formula & case & theory & remark & result \\
\hline
interstitial B at the coincidence interface of Al$_{3}$Sc(111) with N-terminated WC-type TaN(0001) & one solute atom per 0.87 nm², matched at 1:4 surface cells, rotated by 0°, TaN strained by -1.6% and -1.6% & r²SCAN & this method missed its lab check; an idealized interface, with no sites tried inside the TaN; the conductor would break within itself first; the fracture surfaces are metastable & Δ(2γ_int) per solute atom in the Rice-Wang model, solute on the TaN fracture surface (negative = embrittling) -3.60 eV; areal change in work of separation caused by the solute (negative if embrittling), solute on the TaN fracture surface -0.66 J/m^2 \\
Pd in bcc Mo at the Σ = 3 symmetric tilt boundary, GB plane (112), rotation axis [1-10] & one solute atom per 0.73 nm² & RPBE & only its sign in r2SCAN was checked against measurements & free-surface minus interface segregation energy per solute atom (Rice-Wang, negative = embrittling), with the solute at its as-cleaved surface site -0.92 eV \\
Pd at the symmetric [1-210] tilt grain boundary with (10-12) boundary plane in hcp Ru & one solute atom per 0.69 nm² & GGA-PBEsol & only its sign in r2SCAN was checked against measurements & free-surface minus interface segregation energy per solute atom (Rice-Wang, negative = embrittling), with the solute at its as-cleaved surface site -0.22 eV \\
O in the symmetric tilt Σ3(112)/[1-10] GB of fcc Ir & one solute atom per 0.72 nm² & RPBE & only its sign in r2SCAN was checked against measurements & ΔW$_{sep}$ per solute atom (Rice-Wang), solute at the most stable site of either fracture surface, negative for embrittlement -3.86 eV \\